excess Al atom in non-crystalline MoN, relaxed from the largest voids, mean over sites / RPBE on r²SCAN geometries (remark: the same calculation in r2SCAN missed its lab check; a learned potential made the glass; other atoms move most in some hops; single hops understate the barrier to diffusion) / lowest barrier for a single hop 1.54 eV / saddle-point energy of the lowest-barrier hop relative to bulk Al 0.64 eV